Calculated properties

Compound; Symmetry; System; Functional; Result
C1 N1 Ta1 W1; Pmm2, no. 25; -; r²SCAN; "unit-cell edge length a 2.862 Å; lattice constant b 2.936 Å; unit-cell parameter c 10.14 Å; mass density 15.23 g/cm³; avg. NN distance rNN 2.212 Å; average distance between Ta and its 6 nearest neighbours 2.223 Å"
indium monoselenide (InSe); -; ultrathin sheet; PBE+D3(BJ); "unit-cell edge length a 4.027 Å; avg. NN distance rNN 2.663 Å; geometric thickness (center to center of the outermost atoms) 5.390 Å"